Q: What does r²SCAN give for ZnNbSc2 (P4/mmm)?
A: The unit cell dimension a is 3.125 Å and the cell length c is 8.000 Å.

Q: What does r²SCAN give for the (10-10) surface of RuIr3 (R-3m) (7.8 Å film)?
A: The work function Φ is 5.08 eV.